{"compound": "isolated Cu adatom on Cu(110) biaxially compressed by 3%", "method": "PBEsol", "remark": "not checked against measurements", "lowest hopping diffusion barrier [eV]": 0.261, "hopping diffusion barrier along the second easiest direction [eV]": 1.218}